Simulation summary

We ran r²SCAN on the point defect Pt<sub>Ru</sub> in Ni<sub>7</sub>Ru (space group Fm-3m, no. 225) (on 1 of 4 sublattice sites) and found that its lattice constant a is 7.090 Å, its mean distance from the doped site to its 12 nearest neighbours is 2.527 Å and its change in volume per atom is 0.260 %.

When orthorhombic perovskite NbSrO<sub>3</sub> is calculated with r2SCAN+rVV10, the density of states within about 0.4 eV of the Fermi level is 0.273 states/eV per atom.

When the (100) surface of Ba4Sr3Ca2 (space group C2/m) (9.0 Å film) is calculated with GGA-PBEsol, the work function is 2.33 eV.

We ran LDA on the point defect Ge<sub>Cu</sub> in infinite-layer CuSrO<sub>2</sub> (on 1 of 8 sublattice sites) (remark: doubtful: it includes the strain energy of another functional's geometry) and found that its substitution energy is -1.55 eV.

We ran HSE on the (010) surface plane of MoW<sub>2</sub>Nb (space group Immm, no. 71) (t<sub>film</sub> = 6.7 Å) and found that its density of states within about 0.2 eV of the Fermi level is 0.789 states/eV per atom.

When Pb<sub>4</sub>Ca<sub>2</sub>Te<sub>2</sub>Se<sub>3</sub>S (space group Pmmm, no. 47) is calculated with GGA-PBEsol (remark: doubtful), the hole mass (harmonic mean over directions) is 0.147 m_e.

We ran r²SCAN on Sc<sub>4</sub>CSe<sub>3</sub> (space group I4/mmm, no. 139) and found that its density of states within about 0.4 eV of the Fermi level is 0.412 states/eV per atom, its shear modulus (Hill average) is 61.16 GPa, its Young's modulus (Hill average) is 150.0 GPa, its elastic constant C11 is 223.5 GPa, its elastic constant C12 is 34.34 GPa and its elastic constant C13 is 39.31 GPa.

We ran GGA-PBEsol on Pt<sub>3</sub>RhIr<sub>3</sub>Fe<sub>2</sub> (space group Cm, no. 8) (remark: not the ground state) and found that its mean distance from Ir to its 12 nearest neighbours is 2.686 Å and its mean distance from Rh to its 12 nearest neighbours is 2.699 Å.

When the (11-20) surface of TiAuAl (space group P-6m2) (4.3 Å film) is calculated with MS-B86bl, the work function is 4.48 eV.

When the point defect Be<sub>B</sub> in AlLi<sub>2</sub>BS<sub>4</sub> (space group I-4, no. 82) (on 1 of 8 sublattice sites) is calculated with GGA-PBEsol, the substitution energy is 0.39 eV.

We ran SCAN+rVV10 on the (10-10) surface plane of Bi<sub>2</sub>Ca<sub>3</sub>Sb (space group P6<sub>3</sub>/mcm, no. 193) (t<sub>film</sub> = 14.3 Å) (remark: doubtful) and found that its work function is 3.91 eV.

When the (10-10) surface plane of MoZr<sub>2</sub>B<sub>6</sub> (space group P6/mmm, no. 191) (t<sub>film</sub> = 18.6 Å) is calculated with LDA, the density of states within about 0.2 eV of the Fermi level is 0.427 states/eV per atom.

When the (100) surface plane of Zn<sub>2</sub>AuMg (space group I4/mmm, no. 139) (t<sub>film</sub> = 10.1 Å) is calculated with HSE (remark: doubtful: it includes the strain energy of another functional's geometry), the surface energy is 1.03 J/m2.

When Al<sub>2</sub>Zn<sub>3</sub>Ag<sub>3</sub> (space group C2/m, no. 12) is calculated with HSE, the density of states within about 0.4 eV of the Fermi level is 0.213 states/eV per atom.

When the point defect V<sub>S</sub><sup>0</sup> (site 8 of 10) in ordered W<sub>0.8</sub>Mo<sub>0.2</sub>S<sub>2</sub> (space group R3m, no. 160) (45-atom supercell) is calculated with r2SCAN0, the calculated widest gap near the Fermi level is 1.701 eV and the calculated gap between filled and empty levels is 1.701 eV.

When the point defect V<sub>O</sub><sup>0</sup> (site 1 of 3) in ZrSrGeO<sub>5</sub> (space group C2/c, no. 15) (pure-element reservoirs, 32-atom supercell) is calculated with GGA-PBEsol, the formation energy is 6.80 eV.